{"formula": "Ni_4 on monolayer h-BN", "case": "most stable cluster geometry obtained, surface reaction not included", "xc": "rev-vdW-DF2", "remark": "the same calculation in r2SCAN+rVV10 missed its lab check; the program warned about an electronic state", "average binding energy per atom of the supported cluster, free-atom reference (positive = bound) [eV]": 2.64}
{"formula": "SiO2 on the polar faces of Al0.25Ga0.75N", "case": "N atom (bonded to 4 Ga at 1.94 to 1.95 Å; 5.8 Å into the Al0.25Ga0.75N from the interface at the N face (000-1) of Al0.25Ga0.75N) in a stack", "xc": "HSE06 ΔSCF", "remark": "atoms' shifts narrowly missed their lab check; one small model of the interface", "N 1s BE shift (reference: mean peak position inside the Al0.25Ga0.75N) [eV]": 0.09}
{"formula": "dried amorphous SiO2 with 1.4 × 10¹⁴ free OH/cm² and strained, exposed surface Si", "case": "GeCl4 adsorbed, supercell area 1.45 nm², p_gas = 10 Pa", "xc": "transition-state theory on optB88-vdW//r2SCAN+rVV10", "remark": "not checked against measurements; one patch of a glass that a learned potential made; the slab has a lower form", "log10(equilibrium coverage) of the molecularly adsorbed species at 250 °C, as a fraction of sites and with reactions neglected": -5.7}
{"formula": "corundum (aluminium oxide)", "case": "carbon–carbon complex (CO–CO), q = -1, point group C1", "xc": "PBEsol at r2SCAN's lattice", "C-C bond distance at the defect site [Å]": 1.587}